SrGeO₃–PbSn₀.₂₅Ti₀.₇₅O₃ heterointerface, pseudomorphic on SrTiO₃(001) by a dielectric-dependent hybrid+SOC (remark: this method failed a lab check: barrier for electrons) → CBO (PbSn₀.₂₅Ti₀.₇₅O₃ − SrGeO₃) 1.27 eV
Ca(111) on Cr₂AlC(0001) by r2SCAN+rVV10 → interfacial work of separation 2.37 J/m², shortest film–substrate distance 2.83 Å, work function of Ca minus that of Cr₂AlC -1.52 eV
Pm-3m KMgH3(110) on Fd-3m ZnGa2O4(110) by r2SCAN+rVV10 → interfacial work of separation 2.10 J/m², shortest film–substrate distance 1.64 Å, interfacial dipole energy -2.07 eV
Ni(100) on InF₃(101̄4), coincidence cell 2 by r2SCAN+rVV10 (remark: this method failed a lab check: work of separation) → interfacial work of separation 1.81 J/m²
Ti₂ReCo in #225 by r2SCAN → mean atomic volume 14.1 Å³/atom
V3Ge on Si(001) by r2SCAN with HSE06 band edges → Schottky barrier to the conduction band 0.455 eV, Schottky barrier to the valence band 0.664 eV
BeTe(110)/Zr₅Si₃ interface by r2SCAN with HSE06 band edges (remark: this method failed a lab check: a barrier's change between two contacts on one III–V crystal; this method failed a lab check: a barrier's change between two nitrides or other such compounds on Si or Ge) → Schottky barrier to the conduction band 1.31 eV, Schottky barrier to the valence band 1.09 eV
cubic perovskite KTaO₃ by r2SCAN → shear modulus G 135 GPa, Young's modulus 334 GPa; vs lab value: shear modulus 124 GPa, Young's modulus 316 GPa
Zr₂Ni(110) on ThRh₃(111) by r2SCAN+rVV10 → interfacial work of separation 4.01 J/m², shortest film–substrate distance 2.57 Å, work function of Zr₂Ni minus that of ThRh₃ -0.486 eV
FeRh(100) on CaSe(100) by r2SCAN+rVV10 (remark: this method failed a lab check: work of separation) → interfacial work of separation 1.55 J/m²
La₀.₅Y₀.₅LuO₃–La₀.₅Bi₀.₅In₀.₅Lu₀.₅O₃ heterointerface, pseudomorphic on La₀.₅Bi₀.₅In₀.₅Lu₀.₅O₃(001) by a dielectric-dependent hybrid+SOC → VBO (La₀.₅Y₀.₅LuO₃ − La₀.₅Bi₀.₅In₀.₅Lu₀.₅O₃) -0.274 eV, computed band gap Eg of La₀.₅Y₀.₅LuO₃ 6.40 eV, computed band gap Eg of La₀.₅Bi₀.₅In₀.₅Lu₀.₅O₃ 4.11 eV
triclinic HfZrO₄(001) [baddeleyite (001)] on 4H SiC(112̄0) by r2SCAN+rVV10 → interfacial work of separation 3.67 J/m², shortest film–substrate distance 1.66 Å, interfacial dipole energy -0.896 eV